Calculated properties

Formula, Space group, Functional, Cohesive energy correction ΔE_coh from diffusion quantum Monte Carlo [eV atom⁻¹]
KMgP, No. 129, "diffusion Monte Carlo on cohesion (with LDA's fixed nodes, against r2SCAN+rVV10)", -0.16
Ba(BrO3)2, No. 43, "diffusion Monte Carlo on cohesion (with LDA's fixed nodes, against r2SCAN)", -0.17
Na3BN2, No. 14, "diffusion Monte Carlo on cohesion (with LDA's fixed nodes, against r2SCAN)", -0.01
CaBe2P2, P-3m1, "diffusion Monte Carlo on cohesion (with LDA's fixed nodes, against r2SCAN)", -0.27
MgAl10O16, No. 160, "diffusion Monte Carlo on cohesion (with LDA's fixed nodes, against r2SCAN)", 0.01
MgAl2SiN4, No. 31, "diffusion Monte Carlo on cohesion (with LDA's fixed nodes, against r2SCAN)", 0.00
BaTe2O6, No. 63, "diffusion Monte Carlo on cohesion (with LDA's fixed nodes, against r2SCAN+rVV10)", -0.41
SrY2Si3O10, P-1, "diffusion Monte Carlo on cohesion (with LDA's fixed nodes, against r2SCAN)", 0.05